DFT results

According to r2SCAN, ZnPtC4N4 (P42/mcm) has a lattice mismatch strain on Ge(001) (best symmetry-preserving match) of 5.9 %.